DFT results

β-Ga$_2$O$_3$ (space group C2/m), pair made of an O vacancy defect and an O vacancy defect, charge 0, on the O site with 3 Ga at 1.84 to 1.94 Å, atom: O with 4 Ga at 1.93 to 2.07 Å, 3.0 Å from the defect by r2SCAN (remark: the vacancy's electrons may be shared out unevenly) -> O Bader charge q (ground state) -1.31 e, change in O Bader charge relative to the perfect crystal 0.00 e
OH-terminated amorphous InGaZnO$_4$ (6.9 OH nm⁻²), surface O atom (bonded to Ga and In, and to Al of the adsorbate; 0.4 Å below the adsorbate-free surface's top heavy atom; one of 2 alike) beside the adsorbed product of the step O-H* + O-AlMe2* → (O)2AlMe* + CH4 (earlier: AlMe3 monomer binds at O-H and loses Me as CH4), θ = 0.86 nm⁻² by r2SCAN on r2SCAN+rVV10 geometries (remark: one small patch, and a learned potential made the glass; the surface is metastable, as it has a lower form; the product may have lower forms) -> ground-state QTAIM charge of O -1.36 e, q$_{Bader}$(O) with the core hole (hole charge included) -0.82 e
Rh (space group Fm-3m), interstitial O, 108-site supercell by r2SCAN -> O Bader charge -0.85 e, closest O-Rh contact 1.91 angstrom, number of nearest neighbors of the O atom 4, Ω$_{rel}$ 11.9 Å^3, one-third of the trace of the elastic dipole tensor 20.9 eV
wurtzite ZnO (space group P63mc), vacancy of Zn next to interstitial H, charge -1, atom: O with 1 H at 0.98 Å and 3 Zn at 2.03 to 2.04 Å, 1.0 Å from the defect by r2SCAN -> O Bader charge q (ground state) -1.31 e, change in O Bader charge relative to the perfect crystal -0.04 e
dried amorphous SiO$_2$ substrate with exposed, strained silicon sites and 1.4 × 10¹⁴ free OH groups per cm², O atom (bonded to H and P; accepting an H bond from O, donating an H bond to O; one of 2 alike) of intact adsorbed BuPO3H2, θ = 0.69 nm⁻² by r2SCAN on r2SCAN+rVV10 geometries (remark: one small patch, and a learned potential made the glass; the surface is metastable, as it has a lower form; at best metastable, as a reacted form is lower) -> ground-state QTAIM charge of O -1.48 e, q$_{Bader}$(O) with the core hole (hole charge included) -0.85 e, extra electrons in the adsorbate's Bader volumes with the core hole relative to the ground state (overestimate of charge transfer) 0.15, max–min spread in initial-state O 1s chemical shifts among like atoms 0.14 eV
0.25 ML O(hcp)/Ru(0001)-(2×2), O atom (bonded to 3 Ru of the surface) of reacted O3 (split into O (on Ru) and O2 (on Ru)), θ = 0.99 nm⁻² by r2SCAN on r2SCAN+rVV10 geometries (remark: other products may be lower) -> ground-state QTAIM charge of O -0.79 e, q$_{Bader}$(O) with the core hole (hole charge included) -0.62 e, extra electrons in the adsorbate's Bader volumes with the core hole relative to the ground state (overestimate of charge transfer) 0.83
amorphous layers of HfO$_2$ and SiO$_2$ between TiN(001) contacts with 1.7 × 10¹⁴ cm⁻² of additional oxygen, O atom (bonded to 2 Hf at 1.97 to 2.01 Å and 1 Ti at 2.04 Å; 2.0 Å into the amorphous HfO2 from the electrode's outer plane) in a stack by r2SCAN (remark: one small model of the interface) -> ground-state QTAIM charge of O -1.31 e, number of electrons gained by the core-ionized atom in bands within ~1 eV of E$_F$ -0.01
bixbyite In$_2$O$_3$ (space group Ia-3), pair made of an O vacancy defect and Zn incorporated on the In sublattice, charge +1, on the In site with 6 O at 2.13 to 2.23 Å, atom: O with 1 Zn at 2.08 Å and 3 In at 2.12 to 2.28 Å, 2.1 Å from the defect by r2SCAN -> O Bader charge q (ground state) -1.27 e, change in O Bader charge relative to the perfect crystal 0.02 e
rhombohedral LaAlO$_3$ (space group R-3c), La vacancy defect, charge state -3 by r2SCAN -> avg. Bader charge (3 O sites, 2.7 Å from defect center) -1.56 e, avg. Bader charge (6 O sites, 2.8 Å from defect center) -1.55 e, avg. Bader charge (3 O sites, 2.9 Å from defect center) -1.55 e, avg. Bader charge (5 Al sites, 3.2 Å from defect center) 2.52 e
(-111)-oriented monoclinic HfO$_2$ after surface hydroxylation (2.3 × 10¹⁴ terminal and 2.3 × 10¹⁴ bridging OH groups/cm²), surface O atom (bonded to 3 Hf; 3.2 Å below the surface's top heavy atom; one of 3 alike) by r2SCAN on r2SCAN+rVV10 geometries -> ground-state QTAIM charge of O -1.28 e, q$_{Bader}$(O) with the core hole (hole charge included) -0.78 e
m-ZrO$_2$, Zn incorporated on the Zr sublattice, charge state -2 by r2SCAN -> avg. Bader charge (2 O sites, 2.0 Å from defect center) -1.28 e, avg. Bader charge (2 O sites, 2.2 Å from defect center) -1.31 e, atoms-in-molecules (AIM) charge of one oxygen atom 2.3 Å from the defect's center -1.34 e, atoms-in-molecules (AIM) charge of one oxygen atom 2.4 Å from the defect's center -1.32 e, atoms-in-molecules (AIM) charge of one oxygen atom 2.6 Å from the defect's center -1.33 e, atoms-in-molecules (AIM) charge of one zirconium atom 3.2 Å from the defect's center 2.66 e
alpha-Al$_2$O$_3$ (space group R-3c), Sb incorporated on the Al sublattice, charge state -2 by r2SCAN -> atoms-in-molecules (AIM) charge of one oxygen atom 4.2 Å from the defect's center -1.66 e
rutile TiO$_2$, Zn incorporated on the Ti sublattice, charge state -2 by r2SCAN -> avg. Bader charge (2 O sites, 2.0 Å from defect center) -1.14 e, avg. Bader charge (4 O sites, 2.1 Å from defect center) -1.15 e, avg. Bader charge (2 Ti sites, 2.9 Å from defect center) 2.34 e, avg. Bader charge (4 O sites, 3.5 Å from defect center) -1.18 e, avg. Bader charge (3 Ti sites, 3.5 Å from defect center) 2.33 e
Si (space group Fd-3m), interstitial oxygen at a coherent (111) twin boundary, charge state 0 by r2SCAN (VASP) -> net atomic charge of O from Bader analysis, lowest-energy site in the fault -1.7 e, d$_{min}$(O–Si) at the minimum-energy site in the fault 1.609 angstrom, Q$_{Bader}$(O), far from the fault -1.7 e, shortest O–Si bond length far from the fault 1.609 angstrom, relaxation volume at a bulk-like site far from the fault plane 12.5 Å^3
ordered Hf$_{0.5}$Zr$_{0.5}$O$_2$ (space group Pc), pair made of N incorporated on the O sublattice and Ga incorporated on the Hf sublattice, polar orthorhombic phase, alternating Hf/Zr (001) layers, charge state -2, O site coordinated by 2 Hf (2.12–2.24 Å) and 2 Zr (2.15–2.26 Å) by r2SCAN -> atoms-in-molecules (AIM) charge of one oxygen atom 2.2 Å from the defect's center -1.32 e, atoms-in-molecules (AIM) charge of one oxygen atom 2.3 Å from the defect's center -1.32 e, atoms-in-molecules (AIM) charge of one oxygen atom 2.4 Å from the defect's center -1.32 e, atoms-in-molecules (AIM) charge of one oxygen atom 2.5 Å from the defect's center -1.29 e, atoms-in-molecules (AIM) charge of one zirconium atom 2.6 Å from the defect's center 2.61 e, atoms-in-molecules (AIM) charge of one oxygen atom 2.8 Å from the defect's center -1.33 e
ZrSiO$_4$ (space group I4$_1$/amd), N incorporated on the O sublattice, charge state -1 by r2SCAN -> avg. Bader charge (2 O sites, 3.1 Å from defect center) -1.49 e, atoms-in-molecules (AIM) charge of one silicon atom 3.3 Å from the defect's center 3.19 e, atoms-in-molecules (AIM) charge of one oxygen atom 3.4 Å from the defect's center -1.49 e, avg. Bader charge (3 O sites, 4.2 Å from defect center) -1.49 e